| compound | symmetry | case | functional | remark | result | experimental value |
|---|---|---|---|---|---|---|
| ZnBeO2 | I-42d | - | DFT (r2SCAN) | - | cell volume per atom 9.0 Å3/atom | - |
| NbPtSn | F-43m | - | DFT (r2SCAN) | - | D_calc 10.93 g/cm^3; energy relative to competing phases 160 meV per atom; cohesive energy (E_coh) 5.55 eV per atom; Fermi-level density of states 0.91 per eV per atom | - |
| AgFeO3 | Cmcm | - | r²SCAN+U | - | D_calc 5.87 g/cm^3 | - |
| VRu3 | P6_3/mmc | - | DFT (r2SCAN) | - | cell volume per atom 13.4 Å3/atom | - |
| LiSrGaO3 | Cc | - | DFT (r2SCAN) | - | D_calc 4.36 g/cm^3; energy relative to competing phases 30 meV per atom; cohesive energy (E_coh) 4.90 eV per atom | - |
| Zr2Co3Ir | R-3m | - | DFT (r2SCAN) | - | cell volume per atom 14.9 Å3/atom | - |
| La4Ti26N39 | P1 | - | DFT (r2SCAN) | - | total magnetic moment per atom 0.00 μB per atom | - |
| V3Be2Si | Cmcm | - | DFT (r2SCAN) | - | total magnetic moment per atom 0.00 μB per atom | - |
| HoPaO4 | I41/amd | - | hybrid DFT (HSE06) | 4f levels left out | computed smallest direct gap 4.68 eV | - |
| GaSCl | P-3m1 | - | optB86b-vdW | - | E_form -0.97 eV per atom | - |
| W3O7(PO4)F | P1 | - | HSE06+D3 | - | total magnetic moment per atom 0.00 μB per atom | - |
| AgAuIn2S4 | I-42m | - | r²SCAN+rVV10 | - | computed band-gap energy 0.14 eV | - |
| ordered SnSe1.5S0.5 | Pmmn | - | r²SCAN+rVV10 | - | total magnetic moment per atom 0.00 μB per atom | - |
| inverse spinel MgGa2O4 | Imma | - | hybrid DFT (HSE06) | - | computed smallest direct gap 4.55 eV; computed band gap including spin-orbit coupling 4.55 eV; D_calc 5.35 g/cm^3; energy relative to competing phases 6 meV per atom | MgGa2O4 (spinel, Fd-3m): density = 5.298 g/cm³ (X-ray density) |
| AlSiCN | Pca21 | - | DFT (r2SCAN) | - | rigidity modulus 163 GPa; Young modulus 391 GPa | - |
| Na6MgCd3Sb2O12 | P2 | - | DFT (r2SCAN) | - | rigidity modulus 55 GPa; Young modulus 138 GPa | - |
| Y2Al2C3 | C2/m | - | hybrid DFT (HSE06) | - | computed band-gap energy 0.23 eV | - |
| Fe4Pd5B | Cm | - | DFT (r2SCAN) | - | max. atomic moment 3.34 Bohr magnetons; magnetisation μ0M 1.13 T; absolute DOS spin polarization at EF 48 %; FM stabilisation energy against the most favourable competing order 18 meV per magnetic atom | - |
| CsTa8Te12 | P-1 | - | r²SCAN+rVV10 | - | computed band-gap energy 0.00 eV | - |
| Mg5RhPd5Pb | Cmmm | - | DFT (r2SCAN) | - | D_calc 8.22 g/cm^3; cohesive energy (E_coh) 3.69 eV per atom; Fermi-level density of states 0.402 per eV per atom | - |
| BaAl2As2 | P2_1/c | - | DFT (LDA) | - | cell volume per atom 24.4 Å3/atom | - |
| Ge | P2/m | - | r²SCAN+rVV10 | - | E_form 0.04 eV per atom | - |
| MgP4 | P2_1/c | - | r²SCAN+rVV10 | - | D_calc 2.52 g/cm^3; cohesive energy (E_coh) 3.60 eV per atom | density = 2.56 g/cm³ (CdP4 type, powder, directly measured density) |
| KHf2As3 | P-3m1 | - | r²SCAN+rVV10 | - | D_calc 7.30 g/cm^3; energy relative to competing phases -36 meV per atom; cohesive energy (E_coh) 4.93 eV per atom; Fermi-level density of states 0.17 per eV per atom | - |
| RbY10O10 | I4/mmm | - | r²SCAN+rVV10 | - | D_calc 3.85 g/cm^3; energy relative to competing phases 85 meV per atom; cohesive energy (E_coh) 6.49 eV per atom; Fermi-level density of states 0.36 per eV per atom | - |
| (111) TaGaSi surface | Fdd2 | - | DFT (r2SCAN) | - | surface energy γ 1.87 J/m^2 | - |
| Mg3V2O8 | Cmce | - | hybrid DFT (HSE06) | - | total magnetic moment per atom 0.00 μB per atom | - |
| CdZn2F6 | P4_2/mnm | - | DFT (r2SCAN) | - | D_calc 5.19 g/cm^3; energy relative to competing phases 25 meV per atom; cohesive energy (E_coh) 3.57 eV per atom | - |
| Zn11Fe6Ti6O32 | C2/m | - | r²SCAN+U | - | rigidity modulus 66 GPa; Young modulus 176 GPa | - |
| Sc2HfN | R-3m | (10-17) surface | DFT (r2SCAN) | - | surface energy γ 1.40 J/m^2 | - |
| ZnBe3Te4 | P-43m | - | DFT (r2SCAN) | - | cell volume per atom 24.1 Å3/atom | - |
| La2FeGaO6 | P2_1/c | - | hybrid DFT (HSE06) | - | E_form -2.76 eV per atom | - |